Calculated properties

1. β-silicon nitride, technetium-for-silicon substitution (Tc$_{Si}$), charge -2, spin 1/2, about C1 symmetry, nucleus: Si with 4 N at 1.64 to 1.77 Å, 2.94 Å from the atom with the most spin: DD-PBE0 on HSE06 geometries (remark: the isotropic part lacks core polarization) ²⁹Si Fermi contact term -17.6 MHz, axial component b of the ²⁹Si hyperfine tensor (A∥ = a + 2b) -1.31 MHz